First-principles data

r2SCAN gives GaAlSe3 (11-20) in R3c, rhombohedral (slab thickness = 12.9 Å) (remark: doubtful: the cells may differ in a second way, such as a distortion that only some of them made, so their differences needn't come from the stated change) an E_vac − E_VBM of 6.38 eV.

optB86b-vdW predicts that Ca2CrN3 (100) in P-1, triclinic (slab thickness = 14.1 Å) has an E_vac − E_VBM of 2.70 eV.

r²SCAN+rVV10 gives an In substitutional on Mn (InMn) in a sheet of HMnCl3 (1 of 6 replaced) (remark: not the ground state) an E_vac − E_VBM of 5.53 eV.

WC predicts that Cd3Zn2SeTe4 (100) in Imm2, orthorhombic (slab thickness = 8.8 Å) has an E_vac − E_VBM of 5.19 eV.

PBEsol predicts that AgNO3 (001) in P21212, orthorhombic (slab thickness = 15.3 Å) has an E_vac − E_VBM of 6.33 eV.

r2SCAN predicts that CsVCl6 (110) in F-43m, cubic (slab thickness = 10.6 Å) has an E_vac − E_VBM of 7.37 eV.

r²SCAN+rVV10 gives MgMnBi2S4Cl2 (010) in C2/m, monoclinic (slab thickness = 7.7 Å) (remark: not the ground state) an E_vac − E_VBM of 5.68 eV.

r2SCAN gives VNbO4 (001) in P2/c, monoclinic (slab thickness = 7.5 Å) an E_vac − E_VBM of 4.99 eV.

LDA gives Ba2TlPCl2 (11-20) in P-6m2, hexagonal (slab thickness = 8.9 Å) an E_vac − E_VBM of 3.11 eV.